formula  space group  method  color coordinate L*  redness (a*)  b*  C* value in CIELAB color space
BaCaAu2Sn2  P-3m1  r²SCAN  77  -6  3  6
MgRh3In2  Cmmm  r²SCAN  78  -1  4  4
GeP4  P21/c  r²SCAN  76  0.00  3  3
CaMgRh  Pnma  r²SCAN  81  1  2  2